- Cu(111) (clean surface), O atom (bonded to Mo) of intact adsorbed MoO2Cl2, coverage 1.14 per nm²: PBEsol ΔSCF on r²SCAN+rVV10 geometries (remark: not checked against measurements; partly dissociated, with a bond stretched by over 18%; at best metastable, as a reacted form is lower) ΔBE(O 1s) vs. O bonded to Mo in MoO2Cl2(g) (adsorbate-free surface work function Φ added) -3.55 eV